First-principles data

Compound	System	Functional	Remark	Result
adsorbate-free cubic-phase TaN(100) with structural distortion	surface Ta atom (bonded to 5 N, and to C of the adsorbate; 0.7 Å below the adsorbate-free surface's top heavy atom) beside intact adsorbed SiMe3(NHSiMe3), coverage 0.65 per nm²	r²SCAN on r²SCAN+rVV10 geometries	the thin slab distorts; the surface is metastable, as it has a lower form; at best metastable, as a reacted form is lower	Bader atomic charge q(Ta) in the electronic ground state 1.76 e; final-state Bader charge of Ta, including the core-hole charge 1.27 e
dried non-crystalline SiO2 with strained, surface-exposed Si and free OH at an areal density of 1.4 nm⁻²	Ta atom (bonded to 5 Cl, and to O of the surface) of intact adsorbed TaCl5, coverage 0.69 per nm²	r²SCAN on r²SCAN+rVV10 geometries	one small patch, and a learned potential made the glass; the surface is metastable, as it has a lower form; at best metastable, as a reacted form is lower; a bond of the surface opens	Bader atomic charge q(Ta) in the electronic ground state 2.63 e; final-state Bader charge of Ta, including the core-hole charge 2.36 e; increase in the adsorbate's Bader electron population with the core hole (an overestimate of the charge transfer) 0.24